Simulation summary

- RbAg2As3Se6 [P21/c]: r2SCAN+rVV10 Rb 4p orbital occupancy per atom 6.0, mean energy of the filled rubidium 4p states measured from the valence band edge -11.03 eV, Ag 4d orbital occupancy per atom 9.8, mean energy of the filled silver 4d states measured from the valence band edge -3.48 eV, As 4s orbital occupancy per atom 1.8, mean energy of the filled arsenic 4s states measured from the valence band edge -10.80 eV
- C11H12N2O9 [P-1]: r2SCAN+rVV10 C 2p orbital occupancy per atom 2.5, mean energy of the filled carbon 2p states measured from the valence band edge -5.27 eV, H 1s orbital occupancy per atom 0.6, mean energy of the filled hydrogen 1s states measured from the valence band edge -5.50 eV, O 2p orbital occupancy per atom 4.4, mean energy of the filled oxygen 2p states measured from the valence band edge -3.99 eV